Computed values

In4NAs3 [Cm, #8] by r²SCAN → mass per unit volume 5.864 g cm⁻³, mean distance to the closest neighbouring atom 2.406 Å, a-axis length 13.67 Å, b lattice parameter 4.116 Å, lattice constant c 7.149 Å, β (conventional cell) 100.6 deg
TiMoVCrC2 [P4mm, #99] by PBEsol → incompressibility 266 GPa